First-principles data

| Formula | Space group | Method | Remark | Energy of formation [eV per atom] |
|---|---|---|---|---|
| CGe12Si3 | P3m1 | PET-OMAD-S (machine-learned potential) | - | 0.2 |
| Ba2CaTe3 | P-3m1 | LDA | doubtful: it includes the strain energy of another functional's geometry | -1.7 |
| Mg6Si2N | Fm-3m | r2SCAN-L | - | -0.3 |
| Mo2Se3Te | P-6m2 | rVV10 | - | -0.5 |